DFT results

DFT (r2SCAN) run on RbNa2BN2 (space group I4/mmm) finished: mean electron effective mass = 0.41 electron masses
r²SCAN+rVV10 run on monoclinic CdC5ONH5Cl2 (space group C2/c) finished: mean electron effective mass = 4.40 electron masses
r²SCAN+rVV10 run on rhombohedral NaSmSe2 (space group R-3m) finished: mean electron effective mass = 0.49 electron masses
r²SCAN+rVV10 run on monoclinic YScBrCl2 (space group C2/m) finished: mean electron effective mass = 2.00 electron masses